Calculated properties

* hcp Hf (P63/mmc), r2SCAN structure: r2SCAN with spin–orbit coupling + Boltzmann transport with a constant mean free path (remark: the same calculation in r2SCAN missed its lab check) 1/(e·abs(mean RH)) at 295 K 4.60 ×10²² cm⁻³, Hall mobility per nanometre of carrier mean free path (T = 295 K) 0.949 cm2/V·s